When a (112̄0) slab of GeS (space group R3m) (d_slab = 3.8 Å) is calculated with PBE, the surface energy is 0.12 J/m2. We ran r2SCAN on the v_V⁰ defect in cubic V₃Si (in the silicon-rich limit, using a cell of 32 atoms) and found that its defect formation energy is 1.64 eV. When Nb₂W₃Mo₂ (space group Fmm2) is calculated with MACE-MPA-0 (machine-learned potential), the energy of formation is -0.03 eV/atom. When a (100) slab of ordered PdGe₀.₅Si₀.₅ (space group P2₁) (d_slab = 9.8 Å) is calculated with PBEsol, the surface energy is 0.82 J/m2. When Sn substituting for In in Sc5InN6 (space group P-3m1) (1 in 4) is calculated with LDA, the lattice constant a is 3.162 Å, the lattice constant c is 15.40 Å, the mean distance from the doped site to its 6 nearest neighbours is 2.214 Å and the change in volume per atom is -0.265 %. When SrCa₂F₆ (space group P3̄m1) is calculated with PBEsol, the volume is 14.2 Å³/atom. When the Hᵢ⁰ defect in rock-salt YBi (space group Fm3̄m) (in the yttrium-rich limit, using a cell of 32 atoms) is calculated with PBEsol (remark: doubtful), the defect formation energy is 0.54 eV. We ran r2SCAN on WMoIrCoCu₄ (space group Amm2) and found that its mean distance from Cu to its 12 nearest neighbours is 2.639 Å. When a (110) slab of ScRu (t ≈ 9 Å, outermost Sc atoms replaced with Ti) is calculated with PBE, the density of states within about 0.2 eV of the Fermi level is 0.865 states/eV per atom. We ran r2SCAN+D3(BJ) on ordered ZnSe₀.₇₅Te₀.₂₅ (space group Amm2) and found that its shear modulus (Hill average) is 29.40 GPa, its Young's modulus (Hill average) is 76.46 GPa, its Poisson's ratio (Hill average) is 0.300, its longitudinal speed of sound in a polycrystal is 4.320 km/s, its transverse speed of sound in a polycrystal is 2.308 km/s and its elastic Debye temperature is 267.8 K. We ran r2SCAN on a (112̄0) slab of TaCo₂Cu (space group P3m1) (d_slab = 8.0 Å) (remark: doubtful) and found that its work function is 4.35 eV. We ran PBEsol on a (0001) slab of D019 Ti₃In (space group P6₃/mmc) (d_slab = 9.5 Å) and found that its mean distance to the nearest neighbour is 2.781 Å, its distance between the film's outermost nuclei is 7.474 Å and its shortest distance between two atoms is 2.743 Å. We ran PBE on TiSiO₄ (space group Pmn2₁) and found that its energy of formation is -2.77 eV/atom. When the V_Ge⁰ defect in CoNi₃GeSi₃ (space group Pm) (pure-element reservoirs, 32-atom supercell) is calculated with r2SCAN+rVV10 (remark: doubtful: it includes the strain energy of another functional's geometry), the defect formation energy is 2.23 eV. When Ag substituting for Si in SnSiO4 (space group Cmmm) (1 in 4) is calculated with PBE, the net spin moment of the cell is 0.914 μB and the largest spin moment on one atom is 0.264 μB. We ran LDA on the V_Fe⁰ defect (next to 4 B, 3 Co and 8 Fe) in Fe₃CoB₂ (space group Fmm2) (biaxial ε∥ = +1.6% on (010) ≡ {110}_tet, 24 atoms/cell) and found that its density of states within about 0.4 eV of the Fermi level is 0.981 states/eV per atom, its spin polarisation near the Fermi level is -8.64 %, its net spin moment of the cell is 17.12 μB and its largest spin moment on one atom is 1.628 μB. We ran PBE on a (112̄0) slab of Ti₃NbAl₂C₂ (space group P3m1) (d_slab = 6.1 Å) and found that its work function is 3.34 eV. When the (100) surface of Sc2S2Se (space group I-4m2) (7.5 Å film) is calculated with LDA, the ionization energy is 5.85 eV. We ran r2SCAN on a (112̄0) slab of LaY₃O₆ (space group P3m1) (d_slab = 5.6 Å) and found that its surface energy is 1.44 J/m2. We ran PBEsol on AlInCO (space group P3m1) and found that its volume is 14.1 Å³/atom. When a (111) slab of NiSi₂ (with a thickness of about 9 Å) is calculated with PBE, the work function is 4.47 eV. When the (010) surface of YCoC2 (space group Amm2) (11.3 Å film) is calculated with r2SCAN (remark: doubtful: it includes the strain energy of another functional's geometry), the surface energy is 2.49 J/m2. We ran PET-OMat-S (machine-learned potential) on a (010) slab of ZrTiNiSi₃ (space group Amm2) (d_slab = 7.4 Å) and found that its surface energy is 1.54 J/m2. We ran PBE+D3(BJ) on the (100) surface of AlGa2N3 (space group Imm2) (9.5 Å film) and found that its ionization energy is 5.67 eV. When the La_Ca defect in CaF₂ (space group Fm3̄m) (1 of 8 replaced) is calculated with r2SCAN, the calculated widest gap near the Fermi level is 7.570 eV and the calculated gap between filled and empty levels is 0.000 eV. When undoped CaF2 (Fm-3m) is measured, the band gap is 12.5 eV. When the V_K⁰ defect in cubic perovskite KZnF₃ (supercell of 35 atoms) is calculated with PBEsol0, the calculated widest gap near the Fermi level is 6.525 eV and the calculated gap between filled and empty levels is 0.000 eV. When a (100) slab of TiAl₄ (~11 Å thick ({210} of the parent cubic lattice), outermost Al replaced by Ag) is calculated with r2SCAN, the density of states within about 0.2 eV of the Fermi level is 0.529 states/eV per atom. When a (100) slab of NaAlSi (space group P4/nmm) (d_slab = 10.2 Å) is calculated with LDA, the work function is 3.78 eV. We ran r2SCAN+rVV10 on a (001) slab of In (space group Im3̄m) (d_slab = 11.2 Å) (remark: doubtful) and found that its density of states within about 0.2 eV of the Fermi level is 0.473 states/eV per atom. When 3R-NbSe2 (space group R3m) is calculated with LDA, the density of states within about 0.2 eV of the Fermi level is 0.893 states/eV per atom and the mean Fermi velocity is 2.567 10⁵ m/s. When a (010) slab of ordered Ge₀.₂₅Si₀.₇₅ (space group P2₁/m) (7.8-Å-thick slab passivated with hydrogen) is calculated with RPBE (remark: doubtful: it includes the strain energy of another functional's geometry), the surface energy relative to the bulk and H2 molecules is 0.179 J/m². We ran PBEsol on a (112̄0) slab of Al₂GaAs₃ (space group P3m1) (d_slab = 6.0 Å) and found that its surface energy is 0.81 J/m2.